Computed values

Task: estimate the HSE06+SOC result for hole carriers in calcium platinum oxide (CaPt3O6) (space group Cmmm).
Answer: peak τ-scaled power factor σS²/τ at 300 K 39 ×10¹⁰ W/(m K² s), peak τ-scaled power factor σS²/τ at 600 K 54 ×10¹⁰ W/(m K² s) and peak τ-scaled power factor σS²/τ at 900 K 64 ×10¹⁰ W/(m K² s)

Q: What does DFT (r2SCAN) give for Zr 3d core-level photoemission in ZrS2I2 (space group C2/m) (reference: zirconium, in space group 194)?
A: The VBM-referenced binding energy (BE) is 180.06 eV, the ΔBE is 1.26 eV, the initial-state core-level shift is 0.35 eV and the core-hole screening contribution to the binding energy shift is 0.90 eV.

Q: What does HSE06+SOC give for holes in Rb2SiAs2 (space group Ibam)?
A: The highest power factor normalised by the relaxation time at 300 K with a Seebeck coefficient of magnitude no less than 100 microvolts per K is 5.4 ×10¹⁰ W/(m K² s).

Q: What does DFT (r2SCAN) give for rubidium sodium gold oxide (RbNa2AuO2) (space group Pnnm)?
A: The mean Rb on-site force constant is 39 N/m, the mean Na on-site force constant is 60 N/m, the mean Au on-site force constant is 211 N/m and the mean O on-site force constant is 144 N/m.

Task: estimate the r²SCAN+rVV10 result for CdInSbSe (space group R3m).
Answer: In–Se nearest-neighbor distance 2.65 Å, Cd–Se nearest-neighbor distance 2.73 Å and In–Sb nearest-neighbor distance 2.77 Å

Q: What does DFT (r2SCAN) give for benitoite (BaTiSi3O9) (T = 600 K)?
A: The κ_lat (a axis) is 1.7 W/(m·K), the b-direction phonon thermal conductivity kph is 1.7 W/(m·K) and the lattice thermal conductivity along [001] is 2.7 W/(m·K).

Task: estimate the DFT (r2SCAN) result for barium rhodium niobium oxide (Ba2RhNbO6) (space group P63/mmc) (T = 300 K).
Answer: κ_lat (a axis) 4.7 W/(m·K), b-direction phonon thermal conductivity kph 4.7 W/(m·K) and lattice thermal conductivity along [001] 4.6 W/(m·K)

Task: estimate the r²SCAN+SOC result for silver copper niobium selenide (AgCu2NbSe4) (space group P-42m).
Answer: thermopower S (undoped, a direction, 900 K) 25 μV/K and undoped thermopower at 900 K with ∇T along c 389 μV/K

Q: What does DFT (r2SCAN) give for Sr3MgGeN4 (space group Pnna) (at 600 K)?
A: The phononic part of the thermal conductivity is 2.1 W/(m·K), the lattice thermal conductivity without isotope scattering is 2.1 W/(m·K), the lattice contribution to the thermal conductivity with 100 nm grains is 1.7 W/(m·K), the lattice contribution to the thermal diffusivity is 0.87 mm²/s, the ρc_v is 2.39 MJ/(m³ K) and the anharmonic phonon linewidth as a percentage of phonon frequency (weighted by heat capacity) is 4.2.

Q: What does DFT (r2SCAN) give for ytterbium copper tungsten oxide (YbCuW2O8) (space group P2/c) (T = 600 K)?
A: The κ-weighted median phonon group velocity for transport along the most conductive direction is 1.6 km/s and the median heat-carrier lifetime in the most thermally conductive direction is 1.3 ps.

Q: What does r²SCAN+rVV10 give for CsNdHgSe3 (space group Cmcm) (at 300 K)?
A: The frequency at which the normalised accumulated lattice thermal conductivity reaches 50% is 28 1/cm and the frequency at which the normalised accumulated lattice thermal conductivity reaches 90% is 83 1/cm.

Task: estimate the DFT (r2SCAN) result for ZnGa2Se2S2 (space group C2) (T = 600 K).
Answer: heat-carrier mean free path (median) 61 nm, median group speed of heat-conducting phonon modes 2.4 km/s and median lifetime of the phonons responsible for heat conduction 23 ps